Simulation summary

amorphous Si3N4 with 4.3 × 10¹⁴ F/cm² and 4.3 × 10¹⁴ NH/cm², tetrakis(tert-butoxo)hafnium adsorbed, 1.16 nm² supercell by rev-vdW-DF2//r2SCAN+rVV10 (remark: not checked against measurements; crowded by its periodic images; one patch of a glass that a learned potential made; the slab has a lower form) => energy of molecular adsorption, with negative values meaning bound -1.09 eV